Calculated properties

We ran PBEsol on monoclinic YScAlN$_{3}$ (Cm) and found that its directional harmonic mean hole mass ⟨1/m$_{h}$*⟩⁻¹ is 0.429 m_0.
We ran rev-vdW-DF2 on trigonal In$_{4}$Se$_{3}$S (P3m1) and found that its directional harmonic mean hole mass ⟨1/m$_{h}$*⟩⁻¹ is 0.118 m_0.
We ran PBEsol on vacancy-ordered double perovskite cesium hexachlorostannate (+0.8% uniaxial deformation along [001]) (remark: doubtful) and found that its directional harmonic mean hole mass ⟨1/m$_{h}$*⟩⁻¹ is 1.668 m_0.
When InGa3Se3S (P3m1) (at 3 GPa) is calculated with r2SCAN+D3(BJ), the directional harmonic mean hole mass ⟨1/m$_{h}$*⟩⁻¹ is 0.267 m_0.
When BaSrTi2O6 (P4/mmm) (+2.4% biaxial strain in the (100) plane, other dimensions held) is calculated with revPBE (remark: doubtful), the directional harmonic mean hole mass ⟨1/m$_{h}$*⟩⁻¹ is 1.259 m_0.
We ran WC on ScInGa2O6 (R3) (remark: doubtful) and found that its directional harmonic mean hole mass ⟨1/m$_{h}$*⟩⁻¹ is 2.005 m_0.
We ran LAK on orthorhombic ScBa$_{2}$TaO$_{6}$ (Pmm2) (remark: doubtful) and found that its directional harmonic mean hole mass ⟨1/m$_{h}$*⟩⁻¹ is 1.724 m_0.
We ran PBE on tetragonal ZrTiO$_{4}$ (zirconium titanate) (I$\bar{4}$m2) (under uniaxial strain of +3% in the [001] direction, other dimensions fixed) and found that its directional harmonic mean hole mass ⟨1/m$_{h}$*⟩⁻¹ is 3.551 m_0, its strain energy E$_{s}$ is 6.868 meV atom⁻¹ and its uniaxial stress (tension positive) is 5.932 GPa.
We ran GLLB-SC on trigonal GeSi$_{5}$C$_{6}$ (P3m1) and found that its directional harmonic mean hole mass ⟨1/m$_{h}$*⟩⁻¹ is 0.555 m_0.
When monoclinic HfTi$_{3}$O$_{8}$ (P2/m) is calculated with LDA, the directional harmonic mean hole mass ⟨1/m$_{h}$*⟩⁻¹ is 2.112 m_0.
We ran PBE+D3(BJ) on matlockite-type bismuth oxychloride and found that its directional harmonic mean hole mass ⟨1/m$_{h}$*⟩⁻¹ is 1.161 m_0.
We ran rev-vdW-DF2 on α-cristobalite-like carbon dioxide (P4$_{1}$2$_{1}$2) and found that its directional harmonic mean hole mass ⟨1/m$_{h}$*⟩⁻¹ is 1.431 m_0.
When monoclinic In$_{2}$GeSiO$_{7}$ (Cm) is calculated with PBEsol (remark: doubtful), the directional harmonic mean hole mass ⟨1/m$_{h}$*⟩⁻¹ is 2.244 m_0.
We ran LDA on triclinic Se$_{5}$S (P1) (under uniaxial strain of +2% in the [001] direction, other dimensions fixed) and found that its directional harmonic mean hole mass ⟨1/m$_{h}$*⟩⁻¹ is 0.223 m_0, its strain energy E$_{s}$ is 2.945 meV atom⁻¹ and its uniaxial stress (tension positive) is 2.007 GPa.
We ran GLLB-SC on hexagonal B$_{2}$NP (P$\bar{6}$m2) and found that its directional harmonic mean hole mass ⟨1/m$_{h}$*⟩⁻¹ is 0.114 m_0.
We ran LDA on CdSn5O6 (Cm) and found that its directional harmonic mean hole mass ⟨1/m$_{h}$*⟩⁻¹ is 1.056 m_0, its shear modulus (VRH average) is 23.33 GPa, its modulus of elasticity (Hill average) is 61.36 GPa, its polycrystalline Poisson's ratio ν (Hill average) is 0.315 and its polycrystalline P-wave velocity is 3.600 km s⁻¹.